Simulation summary

* Al4As3P (P-43m, #215): DFT (PBEsol) B_0 76 GPa